DFT results

r2SCAN with half a core hole predicts that an O atom (of a hydroxyl; neighbours Ga at 1.87 Å (which has 4 O), Ga at 2.05 Å (5 O); H at 0.997 Å; 1.0 Å from the defect) at interstitial H (charge +1; as a hydroxyl; nearest metals Ga at 2.2 Å, Ga at 2.5 Å, Ga at 2.7 Å, In at 2.8 Å and Ga at 3.3 Å) in amorphous mixed oxide of indium, gallium and zinc in the atomic proportions 2:2:1 (broadened by 1 eV, energy scale aligned to the experimental peak of ZnO) (remark: such values missed their lab check; a learned potential made the glass) has an oxygen K-edge photoabsorption onset (defined by σ reaching 0.25 Mb) of 534.06 eV, a centre of gravity of the oxygen K-edge X-ray absorption spectrum over 528–548 eV of 540.33 eV, an O K-edge NEXAFS peak position (1st of 3) of 536.5 eV, an energy of the 2nd of 3 maxima in the oxygen K-edge X-ray absorption spectrum of 539.3 eV and an energy position of peak 3 of 3 in the O K-edge absorption spectrum of 541.5 eV.

r2SCAN with a full core hole predicts that an O atom (neighbours Ga at 1.93 Å (which has 4 O), Ga at 2.17 Å (6 O), In at 2.21 Å (6 O), In at 2.22 Å (5 O)) in non-crystalline In-Ga oxide of metal composition In:Ga = 1:5 (quenched structure 2, no defects, broadening of 1 eV, energy axis shifted so the ZnO peak matches experiment) (remark: such values missed their lab check; a learned potential made the glass) has an oxygen K-edge photoabsorption onset (defined by σ reaching 0.25 Mb) of 532.21 eV, a centre of gravity of the oxygen K-edge X-ray absorption spectrum over 528–548 eV of 538.20 eV, an O K-edge NEXAFS peak position (1st of 2) of 533.6 eV and an energy of the 2nd of 2 maxima in the oxygen K-edge X-ray absorption spectrum of 539.1 eV.